SmPdSb2 (P4/nmm); r2SCAN; ΔHf: -0.92 eV atom⁻¹
Pd5Sn2 (P4/mmm); r2SCAN; ΔHf: -0.49 eV atom⁻¹